Calculated properties

Compound  Symmetry  System  Method  Result
K3Ir4As4  I-43m  -  r²SCAN+rVV10  theoretical density 8.76 g/cm^3; E_coh per atom 4.45 eV per atom; D(E_F) 0.335 per eV per atom
BaAcAl6  Amm2  -  DFT-r2SCAN  theoretical density 4.35 g/cm^3; energy relative to competing phases 18 meV per atom; E_coh per atom 3.73 eV per atom; D(E_F) 0.45 per eV per atom
tetragonal Zr2BaS4  I4/mmm  -  r²SCAN+rVV10  theoretical density 4.46 g/cm^3; energy relative to competing phases 49 meV per atom; E_coh per atom 5.83 eV per atom; D(E_F) 0.19 per eV per atom
cubic RuLa2Li  Fm-3m  -  r²SCAN+rVV10  theoretical density 6.76 g/cm^3; energy relative to competing phases 132 meV per atom; E_coh per atom 4.28 eV per atom; D(E_F) 0.61 per eV per atom
tetragonal Mo3Ta5TiLa  P4/nmm  -  DFT-r2SCAN  theoretical density 12.20 g/cm^3; E_coh per atom 6.61 eV per atom; D(E_F) 0.967 per eV per atom
cubic Sc2MgTe4  Fd-3m  -  r²SCAN+rVV10  theoretical density 4.74 g/cm^3; energy relative to competing phases 8 meV per atom; E_coh per atom 4.21 eV per atom
hexagonal OsMg2Si3  P63/mmc  -  DFT-r2SCAN  theoretical density 6.07 g/cm^3; energy relative to competing phases 26 meV per atom; E_coh per atom 4.57 eV per atom; D(E_F) 0.20 per eV per atom
trigonal Sn2PbS6  P-31m  -  r²SCAN+rVV10  theoretical density 4.99 g/cm^3; energy relative to competing phases 133 meV per atom; E_coh per atom 3.54 eV per atom
orthorhombic DyLiO2  Pnma  -  DFT-r2SCAN  theoretical density 6.76 g/cm^3; energy relative to competing phases -11 meV per atom
monoclinic Sc4Ra5O11  Cc  -  DFT-r2SCAN  theoretical density 6.90 g/cm^3; energy relative to competing phases 38 meV per atom; E_coh per atom 5.96 eV per atom
LaNiSi  P4/nmm  -  DFT-r2SCAN  theoretical density 6.19 g/cm^3; E_coh per atom 5.14 eV per atom; D(E_F) 0.662 per eV per atom
hexagonal Os2La2I  P-6m2  -  DFT-r2SCAN  theoretical density 8.92 g/cm^3; E_coh per atom 5.78 eV per atom; D(E_F) 1.19 per eV per atom
B2 PdY  -  -  DFT-PBE  theoretical density 7.46 g/cm^3; energy relative to competing phases 33 meV per atom; E_coh per atom 4.83 eV per atom; D(E_F) 0.62 per eV per atom
trigonal In3Ni3La3H  P3  spin-unpolarized  DFT-r2SCAN  theoretical density 7.62 g/cm^3; E_coh per atom 4.03 eV per atom; D(E_F) 0.819 per eV per atom
monoclinic MoYC  C2/m  -  DFT-r2SCAN  theoretical density 6.35 g/cm^3; energy relative to competing phases 134 meV per atom; E_coh per atom 6.02 eV per atom; D(E_F) 0.66 per eV per atom
trigonal Bi2Pb2Ca3O12  P-31c  -  r²SCAN+rVV10  theoretical density 7.01 g/cm^3; energy relative to competing phases 25 meV per atom; E_coh per atom 4.53 eV per atom
PtPb3  Cmcm  -  DFT-r2SCAN  theoretical density 12.62 g/cm^3; energy relative to competing phases 26 meV per atom; E_coh per atom 3.70 eV per atom; D(E_F) 0.43 per eV per atom
trigonal Cs3YAs2O7  P3m1  -  DFT-r2SCAN  theoretical density 4.82 g/cm^3; energy relative to competing phases -4 meV per atom; E_coh per atom 4.64 eV per atom
trigonal IrEu2Na2  P-3m1  -  r²SCAN+rVV10  theoretical density 5.00 g/cm^3; energy relative to competing phases 145 meV per atom; E_coh per atom 3.04 eV per atom; D(E_F) 1.08 per eV per atom
Al2TeS2  Cmc21  -  r²SCAN+rVV10  theoretical density 3.23 g/cm^3; energy relative to competing phases 52 meV per atom; E_coh per atom 4.19 eV per atom
hexagonal barium zinc oxysulfide (BaZnOS)  P63mc  -  DFT-r2SCAN  theoretical density 4.85 g/cm^3; energy relative to competing phases 66 meV per atom; E_coh per atom 4.31 eV per atom
triclinic Mo3ZnS4  P1  -  r²SCAN+rVV10  theoretical density 5.72 g/cm^3; energy relative to competing phases 23 meV per atom; E_coh per atom 4.78 eV per atom
tetragonal PbBaP  P4/nmm  -  DFT-r2SCAN  theoretical density 6.12 g/cm^3; energy relative to competing phases -1 meV per atom; E_coh per atom 3.60 eV per atom; D(E_F) 0.35 per eV per atom
+1.2%-strained AlIn[Co(CN)6]2  -  -  r²SCAN-D4  theoretical density 1.83 g/cm^3; largest included sphere diameter 3.62 Å
tetragonal Au4Cu4Cs  P4/mmm  -  DFT-PBE  theoretical density 10.32 g/cm^3; energy relative to competing phases 193 meV per atom; E_coh per atom 2.94 eV per atom; D(E_F) 0.37 per eV per atom
Pb3ZnSnGe4O14  C2  -  DFT-r2SCAN  theoretical density 6.72 g/cm^3; energy relative to competing phases 12 meV per atom; E_coh per atom 4.67 eV per atom
trigonal MgLi2O2  P-3m1  -  DFT-r2SCAN  theoretical density 2.77 g/cm^3; energy relative to competing phases 29 meV per atom; E_coh per atom 4.46 eV per atom
tetragonal Ni2KSi2  I4/mmm  -  DFT-PBE  theoretical density 3.63 g/cm^3; energy relative to competing phases 224 meV per atom; E_coh per atom 4.08 eV per atom; D(E_F) 0.49 per eV per atom
NaZnAs  F-43m  -  r²SCAN+rVV10  theoretical density 4.50 g/cm^3; energy relative to competing phases 149 meV per atom; E_coh per atom 2.34 eV per atom
hexagonal ScCuO3  P63/mmc  -  DFT-r2SCAN  theoretical density 4.85 g/cm^3; energy relative to competing phases 66 meV per atom; E_coh per atom 5.46 eV per atom; D(E_F) 0.26 per eV per atom
orthorhombic RhGaCl6  Fdd2  -  DFT-r2SCAN  theoretical density 3.46 g/cm^3; energy relative to competing phases -6 meV per atom; E_coh per atom 3.09 eV per atom
TmB2C2  P4/mbm  -  DFT-r2SCAN  theoretical density 7.29 g/cm^3; energy relative to competing phases -9 meV per atom; D(E_F) 0.17 per eV per atom